First-principles data

1. N adsorbed on clean Si(100)-p(2×2) with tilted dimers, 13.5 atoms/nm², 1.18 nm² cell: r²SCAN+rVV10 (remark: a rebuilt layer, which a real surface needn't reach; this method missed its lab check on level shifts) E_HOMO of the slab's top half (vs. vacuum level) -5.08 eV, vacuum-referenced CBM projected on the upper half of the slab -3.62 eV
2. α-quartz SiO2 (0001) carrying 9.7 F/nm² and an adsorbed HF coverage of 2.8 per nm², 1.44 nm² cell: r²SCAN+rVV10 (remark: a rebuilt layer, which a real surface needn't reach) E_HOMO of the slab's top half (vs. vacuum level) -9.20 eV, vacuum-referenced CBM projected on the upper half of the slab -2.08 eV